DFT results

Q: What does r2SCAN+SOC give for Hf3Ti3Ge2Si(10-10) (P-62m) (18.1 Å film)?
A: The vacuum work function is 3.79 eV.

Task: estimate the r2SCAN+SOC result for LaRhCuZn(11-20) (R3m) (4.3 Å film).
Answer: vacuum work function 3.81 eV